crystal & system & theory & remark & binding energy Eb of the carbon 1s level with respect to the vacuum level of the surface without adsorbates (calibrated to one measured line) [eV] \\
\hline
hydroxylated α-cristobalite SiO₂(101) (single silanols, 4.9 OH/nm²) & C atom (in C6H18BiClSbSi2; bonded to 3 H and Si; one of 6 alike) of the adsorbed product of the step O-BiCl2* + Sb(SiMe3)3 → O-BiCl(Sb(SiMe3)2)* + SiMe3Cl (earlier: BiCl3 binds at O-H and loses Cl as HCl), surface concentration Γ = 0.61 nm⁻² & r²SCAN ΔSCF on r²SCAN+rVV10 geometries & its lab check passed, but had no case like this; the product may have lower forms; less sure, as electrons probably drifted into a level that the hole pulls down & 289.42 \\